Within r2SCAN meta-GGA, a neutral La vacancy (V_La) (3-fold site) in La5Si2Te (Fmmm, No. 69) (32 atoms/cell) (remark: doubtful: this method may have relaxed the cell to another structure than the given one) is found to have a density of states within about 0.4 eV of the Fermi level of 0.984 states/eV per atom. Within SevenNet-0+D3(BJ) (machine-learned potential), Li2MnTeO6 (C2, No. 5) is found to have a lowest optical phonon at the zone centre (negative if imaginary) of 33.31 cm⁻¹. Within HSE06 hybrid DFT, a neutral Ga-on-Al antisite (site 4 of 4) in Ga4Al4AsSb7 (P1) (32-atom cell, from the pure elements) (remark: doubtful: it includes the strain energy of another functional's geometry) is found to have a formation energy of 0.1 eV. Within r2SCAN meta-GGA, neutral Te on the Ti site (Te_Ti) (7-fold site) in Ti2Te3 (R-3, No. 148) (30-atom simulation cell, Te-rich chemical potentials) is found to have a formation energy of 2.2 eV. NiAl2B2 (P4/mbm, No. 127) was studied in HSE06 hybrid DFT (remark: doubtful: it includes the strain energy of another functional's geometry), where its formation energy equals -0.2 eV/atom. A neutral Co vacancy (V_Co) (next to 8 Co and 4 Cu) in Co5NiCu2 (Pmm2, No. 25) (32 atoms/cell) was studied in HSE06 hybrid DFT (remark: doubtful: the cells may be in different spin or electronic states, so their differences needn't come from the stated change), where its density of states within about 0.4 eV of the Fermi level equals 0.282 states/eV per atom, its spin polarisation near the Fermi level equals -20.47 %, its net spin moment of the cell equals 40.34 μB and its largest spin moment on one atom equals 2.154 μB. Within rev-vdW-DF2, Bi2Sn3As6 (Cm, No. 8) is found to have a density of states within about 0.4 eV of the Fermi level of 0.294 states/eV per atom. Within r2SCAN meta-GGA, SnGe (P63/mmc) is found to have a lattice constant a of 4.328 Å, a lattice constant c of 14.20 Å, a density of 5.518 g/cm³, a mean distance to the nearest neighbour of 2.555 Å and a shortest distance between two atoms other than H of 2.457 Å.